Computed values

O$_6$Rb$_2$SnTe in No. 146 by hybrid DFT (HSE06) => theoretical smallest direct gap 4.365 eV
SSe$_2$ in No. 5, +0.5% biaxial strain in the (010) plane by HSE06+D3 => theoretical smallest direct gap 2.816 eV
Cl$_6$PbRbSb in No. 149 by r2SCANh => theoretical smallest direct gap 3.874 eV
Br$_6$CsSb in No. 148 by DFT (r2SCAN) => theoretical smallest direct gap 1.458 eV
Cd2HgZn3S6 in P3m1 by DFT-PBEsol => theoretical smallest direct gap 0.812 eV
thallium palladium mercury chloride Tl$_2$PdHgCl$_6$ in No. 12, +4.5% shear strain between [001] and [010] by B3PW91 => theoretical smallest direct gap 3.254 eV
indium gallium magnesium oxide InGaMgO$_4$ in No. 160 by PBEsol+D3 => theoretical smallest direct gap 2.162 eV
AlCuO$_4$Si in No. 74 by hybrid DFT (HSE06) => theoretical smallest direct gap 2.241 eV